formula  symmetry  functional  remark  magnetic moment [μB per atom]  lab value
GeSeS  P2$_{1}$/c  r2SCAN+D4  -  0.0  -
TiNbAlC  P$\bar{3}$m1  DFT (r2SCAN)  -  0.0  -
Ho2MnSi2  C2/m  DFT (r2SCAN)  4f moments left out  0.0  -
Cu$_{2}$ZnSiSeS$_{3}$  Cm  DFT (r2SCAN)  -  0.0  -
Ca$_{2}$MgAs$_{2}$  Cmc2$_{1}$  r2SCAN+rVV10  -  0.0  -
Ba$_{3}$Ag$_{3}$In  Cmcm  DFT (r2SCAN)  -  0.0  -
Nd$_{3}$GaO$_{6}$  Cmc2$_{1}$  HSE06+D3  4f moments left out  0.0  -
LiSr2Ge3  Fmmm  r2SCAN+rVV10  -  0.0  -
rutile GeO2  P42/mnm  r2SCANh  -  0.0  -
Rb$_{2}$MnO$_{4}$  Pnma  r2SCAN+U  the magnetic order is undecided  0.1  -
cubic Laves phase HoPt$_{2}$  -  DFT (r2SCAN)  4f moments left out  0.0  saturation moment per atom 2.96 μB
LiPtGe  Pnma  r2SCAN+rVV10  -  0.0  -